Calculated properties

Within CCSD(T)//ωB97X-D3(BJ), the gas-phase electron-impact dissociative ionization PtCl2(CO) + e⁻ → CO⁺ + PtCl2 + 2e⁻ (remark: not checked against measurements) is found to have a thermodynamic threshold energy at 0 K of 15.57 eV. Tetrakis(dimethylamido)molybdenum adsorbed on a full inhibitor layer of acetic acid (bound by AcOH → C2H3O2* + ½ H2; 5.6 per nm²) on bare (100) face of TiN (1.78 nm² supercell) was studied in optB88-vdW//r2SCAN+rVV10 (remark: not checked against measurements; its electronic state is in doubt), where its non-dissociative adsorption energy (negative if bound) equals -0.73 eV.